First-principles data

LAK + Landauer transport run on the (11-23)[1-100] symmetric tilt grain boundary in hcp Hf (remark: the same calculation in r2SCAN missed its lab check) finished: AR = 4.04 fΩ m², average reflection probability R = 68.2 %, Landauer conductance per unit cross-sectional area = 0.1687 ×10¹⁵ S/m²
r2SCAN with HSE06 band edges run on rhombohedral YOF, phosphorus-for-oxygen substitution, under the most favourable growth conditions for the dopant, Δμ_P = -0.05 eV and Δμ_O = -4.14 eV relative to the elemental phases (remark: not checked against measurements) finished: E_f(q = +2, E_F = E_VBM) = -1.26 eV, E_f(q = +1, E_F = E_VBM) = 1.48 eV, E_f(q = 0, E_F = E_VBM) = 4.84 eV, E_f(q = -1, E_F = E_VBM) = 8.12 eV, energy of defect formation with the Fermi level at the gap centre = 4.80 eV
HSE06-D3//r2SCAN+rVV10 run on AlMe2(OiPr) adsorbed on bare anatase TiO2(101), molecular adsorption, coverage 0.86 nm⁻² (remark: not checked against measurements; counts from the monomer, though the vapour can be largely dimers) finished: ΔE_ads (negative means binding) = -2.74 eV
ωB97M-V//ωB97X-D3(BJ) run on gas-phase electron–TaO(NH2)3 collision process yielding the Ta(NH2)3⁺ fragment ion, a neutral O atom and 2 free electrons (remark: not checked against measurements) finished: thermochemical threshold at 0 K = 13.93 eV
rev-vdW-DF2 run on transfer of one O atom from adsorbed CH3NC(CH3)(O)NCH3 to the Ru(0001) surface to leave adsorbed Me-amd, Me-amd: N,N'-dimethylacetamidinate (remark: not checked against measurements) finished: ΔE_r (each adsorbed species calculated separately) = -1.24 eV
rev-vdW-DF2 run on HCHO* → HCO* + H* on Ir(211) (remark: this method missed its lab check) finished: activation barrier relative to the adsorbed reactant = 0.16 eV, TS energy vs. gas-phase reactant = -1.64 eV
LDA run on wurtzite Al0.67Sc0.33N with 16.7% Ga on the cation sublattice, film orientation (0001), -1% biaxial strain, single quasi-random Al24Sc16Ga8N48 supercell, mono-domain (remark: not checked against measurements) finished: e33 = 2.18 C/m², e31 = -0.77 C/m², e15 = -0.34 C/m², e31,f = -2.12 C/m²
RPBE//rev-vdW-DF2 run on AlCl on the (110) surface of tungsten (remark: the same calculation in rev-vdW-DF2 missed its lab check) finished: binding energy to the surface (negative if bound) = -2.52 eV, formation energy relative to Al(s), HCl(g) and H2(g) = -2.18 eV
ωB97M-V//r2SCAN+rVV10 run on sixfold-coordinated site on GaF3(01-12), reaction Ga(hfac)2* + F* → Ga vacancy + GaF(hfac)2(g) at a top Ga atom (originally bonded to 6 F), lateral cell area of 2.01 nm² (remark: not checked against measurements; a state may be metastable) finished: desorption energy (E_des) of the etch product = 4.31 eV
r2SCAN+rVV10 run on monolayer MoS2, with one top S in 16 missing, etch step HBr(g) → Br (on 1 Mo) + H (on 2 Mo) (HBr splitting its H-Br bond, starting over Mo and S), lateral cell area of 1.40 nm² finished: r(Br-H) at the TS, bond broken = 1.93 angstrom, lower bound on the imaginary frequency of the first-order saddle point = 737 cm-1
r2SCAN+rVV10 run on α-cristobalite SiO2(101) terminated by 4.9 non-geminal single silanol groups per nm², reaction O-SiMe3* + GaMe3 → O-GaMe2* + SiMe4 (inhibitor's displacement; following O-H* + SiMe3(NMe2) → O-SiMe3* + HNMe2; the grafted Si is bonded to one O of the surface), 1.63 nm² slab cell finished: net charge of the reacting O atom from Bader analysis of the transition state = -1.59 e, net charge of the reacting Si atom from Bader analysis of the transition state = 2.84 e, net charge of the reacting Ga atom from Bader analysis of the transition state = 1.45 e, net charge of the reacting C atom from Bader analysis of the transition state = -0.58 e
ωB97M-V//ωB97X-D3(BJ) run on pre-reaction complex of the gas-phase reaction HCl + Si(NH2)4 → NH3 + SiCl(NH2)3, singlet; second reactant: a molecular model of an amino group; surface modeled: silicon nitride (remark: not checked against measurements) finished: ΔH(298 K) relative to separated reactants = -34.9 kJ mol⁻¹
harmonic transition-state theory on RPBE//rev-vdW-DF2 run on cleavage of hydrogen from surface-bound CHNH, with HCN and H both staying adsorbed, on C54-TiSi2(111) terminated by silicon finished: log10(k_f/s⁻¹) at 200 °C = 2.2, log10(k_f/s⁻¹) at 300 °C = 4.1, log10(k_f/s⁻¹) at 400 °C = 5.5, log10(k_rev/s⁻¹) at 300 °C, per site at unit coverages = 7.7
r2SCAN+rVV10 run on fully passivated Ge(100)-2×1 with one OH on each dimer atom along one side of the row and one H on each along the other, band of the antisymmetric deformation of CH3 bonded to N (mixed with the antisymmetric deformation of CH3 bonded to C; scissor of CH2 bonded to C and N; 6 modes per cell) at the reacting site after the step O-H* + Hf(NEtMe)4 → O-Hf(NEtMe)3* + HNEtMe, lateral cell size 1.3 nm² (remark: not checked against measurements; this method's intensities are noisy on Si and Ge, and weak ones by twofold or more; the product may have lower forms) finished: infrared intensity per cell for polarization perpendicular to the surface = 9.4 km/mol
LAK on r2SCAN geometries run on underdense amorphous InGaZnO4 of density 4.75 g/cm³, Ga atom (bonded to 4 O; 3.53 Å from the defect) at an O vacancy holding one H (charge +1; as H on metal; the missing O was bonded to 1 In, 2 Ga and 1 Zn; nearest metals Ga at 1.9 Å, Ga at 2.2 Å, In at 2.3 Å, Zn at 2.5 Å and Ga at 3.0 Å) (remark: such values missed their lab check; a learned potential made the glass) finished: ⁷¹Ga QCC (C_Q) = 10.2 MHz
r²SCAN run on amorphous In-Ga-Zn oxide (In:Ga:Zn = 1:3:2), O atom (bonded to 1 In, 2 Ga and 1 Zn; 3.31 Å from the defect) at an O vacancy holding one H (charge -1; as H on metal; the missing O was bonded to 2 Ga and 1 Zn; nearest metals Zn at 1.2 Å, Ga at 1.8 Å, Ga at 2.2 Å, Zn at 3.1 Å and Zn at 3.6 Å) (remark: not checked against measurements; a learned potential made the glass; metals trap two of the electrons, and in HSE06 such forms are almost never as stable as charge +1; includes a lasting rearrangement of the glass; without the cell's charged background, about 0.2 eV higher per unit of positive charge; with the core hole its sign may differ) finished: initial-state O 1s core-level binding energy shift relative to the O average in the defect-free film = 0.01 eV, initial-state oxygen 1s core-electron binding energy minus that of the same atom without the defect = -0.13 eV
rev-vdW-DF2 run on reaction 3 Ir(C2H4)2Cp(g) + 5/2 Si2H6(g) → Ir3Si5(s) + 3 CpH(g) + 6 C2H4(g) + 6 H2(g) (remark: this method missed its lab check, putting depositions too far uphill) finished: E_elec(products) − E_elec(reactants) = -6.33 eV, free energy of reaction, ΔG_r, at 200 °C and a partial pressure of 1 bar for each gas = -12.50 eV, free energy of reaction, ΔG_r, at 300 °C and a partial pressure of 1 bar for each gas = -13.70 eV, free energy of reaction, ΔG_r, at 400 °C and a partial pressure of 1 bar for each gas = -14.88 eV
scalar-relativistic CCSD(T) run on single gas-phase pair of neutral V and Nb atoms, lowest state found, E(AB) − E(A) − E(B) (remark: not checked against measurements) finished: energy relative to the separated atoms at R = 1.5 Å = 2.181 eV, energy relative to the separated atoms at R = 1.6 Å = -0.821 eV
ωB97M-V//ωB97X-D3(BJ) run on the gas-phase dissociative electron attachment e⁻ + ScCl2(OMe) → ScCl(OMe)⁻ + Cl (remark: not checked against measurements) finished: thermochemical threshold at 0 K = 4.22 eV
transition-state theory on rev-vdW-DF2//r2SCAN+rVV10 run on bare Cu(111), (cyclopentadienyl)tris(dimethylamido)hafnium adsorbed on a full inhibitor layer of pyridine (bound by pyridine → C5H4N* + ½ H2; 4.7 per nm²), less one molecule per cell,, 1.48 nm² cell (remark: not checked against measurements; with estimated vibrations) finished: lg(k_des/s⁻¹), molecular desorption, T = 150 °C = 11.8
HSE06 ΔSCF on r2SCAN+rVV10 geometries run on β-Si3N4(0001) surface with 6.0 NH2 and 6.0 NH groups per nm², N atom (in C6H19HfN4; bonded to H, N and Hf; accepting an H bond from N) of the adsorbed product of the step N-Hf(NEtMe)3* + N2H4 → N-Hf(NEtMe)2(NHNH2)* + HNEtMe (earlier: Hf(NEtMe)4 binds at N-H and loses NEtMe as HNEtMe), surface coverage 0.67 nm⁻² (remark: not checked against measurements; the product may have lower forms) finished: chemical shift ΔE_b of the nitrogen 1s binding energy relative to nitrogen bonded to 2 hydrogen atoms and to nitrogen in N2H4 vapour = -3.88 eV
optB88-vdW//rev-vdW-DF2 run on SiCl3CH2CHCH2/CoSi(100) with mixed Co/Si termination (remark: the same calculation in rev-vdW-DF2 missed its lab check; an adsorbed state has a lower form, perhaps behind a barrier) finished: binding energy to the surface (negative if bound) = -1.63 eV, E_f (vs. CH4(g), SiH4(g), HCl(g), H2(g)) = -1.32 eV
HSE06 run on SiO2 on a Si(001) substrate, Si dangling bond (backed by three Si, a model of the Pb1 centre) with added CH3 near the interface, at a depth of 0.7 Å in the Si from interface 2 (remark: one site in one model) finished: net spin magnetic moment in charge state 0 = 0.00 μB
RPBE run on substitutional Cu at the Al site of the Σ5 (310)[001] symmetric tilt grain boundary in CsCl-type RuAl, areal solute density 1/0.84 nm⁻² (remark: not checked against measurements) finished: Rice-Wang strengthening energy per solute atom (positive = strengthening, negative = embrittling), solute in its most stable site on either fracture surface = 0.13 eV